DFT results

BiPdTe [P2_13], (2 0 1)-oriented surface / r²SCAN / surface energy σ: 0.55 J m-2
CeScO3 [Pnma] / a learned potential, on slabs that it relaxed and DFT didn't / area-weighted surface energy of the Wulff shape (MLIP-relaxed slabs, no DFT relaxation): 1.52 J m-2 / surface area share of the dominant form in the equilibrium morphology (slabs relaxed by ML potential, not DFT): 58 % / Wulff shape flatness (MLIP-relaxed slabs, no DFT relaxation): 1.028 / elongation of the Wulff polyhedron based on surface slabs relaxed by a machine-learned force field instead of DFT: 1.03 / sphericity of the equilibrium crystal shape from slabs relaxed with a machine-learning potential rather than DFT: 0.93
BaSe2S [P-421m] / r2SCAN+rVV10 / atomic volume: 27.4 Å3/atom
Na2Sn4O9 [P-3c1] / an optimally tuned hybrid (PBE-based, with a spin-orbit correction) / computed direct–fundamental bandgap difference (optimally tuned hybrid functional): 0.03 eV
Pd5B [P21/c], interstitial O / r²SCAN / single-atom oxygen binding energy in the host: -0.84 eV / partial atomic volume of a single added O atom: 14.1 Å³ / net spin moment change of the simulation cell after inserting one oxygen atom: 0.00 μ_B
Ho4Ga3Ge [Pmm2] / r²SCAN / D_calc: 8.53 g/cm^3 / signed distance to the hull of all other phases (positive above): -1 meV/atom / D(E_F): 0.52 per eV per atom
Hf7Zr8WO32 [I-42m] / HSE / computed energy gap: 2.82 eV
MnIn15Se16S8 [P1] / r2SCAN+rVV10 / elastic shear modulus: 9 GPa / elastic modulus: 22 GPa
ScSe3 [Cmcm] / optB86b-vdW / atomic volume: 21.1 Å3/atom
Sr3OTe2 [C2/c], neutral Sr vacancy defect (v_Sr), Sr-rich growth conditions / r²SCAN / defect formation enthalpy ΔH_f: 6.40 eV
Na2NbI6 [R-3], (10-17)-oriented surface / r2SCAN+rVV10 / surface energy σ: 0.16 J m-2
Sc2Ni3Ge4 [Cmce] / r²SCAN / mean formation energy of a set of vacancies: 1.08 eV
wurtzite-stannite Cu2MgSiSe4 / HSE / computed energy gap: 2.15 eV
Cu2TiTe3 [C2/m] / r²SCAN / elastic shear modulus: 27 GPa / elastic modulus: 69 GPa
Ca4Al2N [I4_1/amd] / r²SCAN / atomic volume: 23.9 Å3/atom
Li15Pb4 [I-43d], (1 1 1)-oriented surface / r²SCAN (remark: on the Li3Pb side of (111), N next to Li, H to Li and Pb) / energy barrier for NH3 dissociation from the molecularly adsorbed state (r²SCAN): 0.81 eV / transition-state energy E_TS for dissociative adsorption of NH3 (r²SCAN): -0.021 eV / r2SCAN final-state (FS) energy of NH3 split into neighbouring adsorbates: -1.01 eV